freestanding (010)-oriented antipolar Pbca ZrO2 thin film with a thickness of 6 cation layers, indexed on a 10.1 × 5.3 × 5.1 Å cell, with 2 HF taken up on each face per 51 Å² cell by one-shot HSE06 on r2SCAN+rVV10 orbitals and geometries (remark: not checked against measurements; the bare film is only metastable) -> adsorption energy per HF relative to the bare film (negative if favorable) -2.347 eV
unsupported 5-cation-layer HfO2 (101) slab cleaved from the tetragonal P42/nmc phase, indexed on a 3.6 × 3.6 × 5.2 Å cell, with 4 × (O replaced by NH) on each face per 45 Å² cell by PBEsol on r2SCAN+rVV10 geometries (remark: not checked against measurements; the bare film is only metastable; it may have no barrier to the lower form; only metastable) -> energy per O-to-NH exchange on the clean film by reaction with NH3 and loss of H2O (products minus reactants) 1.036 eV
freestanding (011)-oriented Hf0.5Zr0.5O2 thin film 8 cation layers thick, cut from the ferroelectric orthorhombic Pca2_1 phase, polar axis c, Hf and Zr in alternate planes, with 1 × (O added as a peroxide) on each face per 37 Å² cell, faces named by its polarization as cut by LDA on r2SCAN+rVV10 geometries (remark: not checked against measurements; the film left that phase as it relaxed, and what it became depends on the search; the bare film is only metastable) -> energy to add oxygen from O2 to the adsorbate-free film as peroxide, per added atom (negative if downhill) -1.148 eV